Computed values

F_i in a-In-Zn-O (In:Zn = 5:1), fluoride site at q = -1, F–In bond lengths 2.19, 2.25 and 2.34 Å, EF at the CBM, referenced to ½F2 | HSE06 (relaxed in HSE06) (remark: a learned potential made the glass; not checked against measurements; one site in one model) | defect formation energy, q = -1 -2.64 eV